First-principles data

When electrons in PbZrS3 (Pnma) is calculated with HSE06+SOC, the (S²σ/τ)_max at room temperature is 18 ×10¹⁰ W/(m K² s), the (S²σ/τ)_max at T = 600 K is 35 ×10¹⁰ W/(m K² s) and the (S²σ/τ)_max at T = 900 K is 46 ×10¹⁰ W/(m K² s).